Q: What does DFT-r2SCAN give for Ga1 Sn3 Sr4 [Pmm2, #25]?
A: The shear modulus is 25.5 GPa, the Young's modulus is 61.8 GPa, the Poisson ratio is 0.21, the density is 4.74 g/cm³, the hydrostatic bulk modulus is 35.9 GPa and the universal anisotropy index is 0.17.

Q: What does DFT-r2SCAN give for Al1 Fe1 Hf1 Ir1 [F-43m, #216]?
A: The shear modulus is 128 GPa, the Young's modulus is 321 GPa, the Poisson ratio is 0.25, the density is 13 g/cm³, the hydrostatic bulk modulus is 216 GPa and the universal anisotropy index is 0.01.